r²SCAN+rVV10 gives the reaction O-GaCl2* + H2O → O-GaCl(OH)* + HCl (co-reactant's ligand exchange; following O-H* + GaCl3 → O-GaCl2* + HCl; the grafted Ga is bonded to one O and two OH of the surface) on hydroxylated β-Ga2O3 substrate, (010) face, OH site density 5.8 nm^-2 (terminal) and 5.8 nm^-2 (bridging) (1.37 nm² cell) a formed Ga-O bond length in the final state (FS) of 1.94 angstrom.